DFT results

| Crystal | System | Method | Remark | Core-level Hf 4f7/2 binding energy (from the vacuum level of the adsorbate-free surface, calibrated to one measured line) [eV] |
|---|---|---|---|---|
| amino-functionalized (001) facet of monoclinic-phase HfO2, carrying 3.8 NH2 bridges and 3.8 OH bridges per nm² | surface Hf atom (bonded to 5 O and N, and to O of the adsorbate; 1.3 Å below the adsorbate-free surface's top heavy atom) beside reacted W(CO)6 (turned into C6H2NO6W (with NH2 from the slab, on Hf)), θ = 0.95 nm⁻² | PBEsol ΔSCF on r2SCAN+rVV10 geometries | its lab check passed, but had no case like this; the surface is metastable, as it has a lower form; its calibration, in a metal, may not carry over; other products may be lower; less sure for a transition metal in a compound | 20.27 |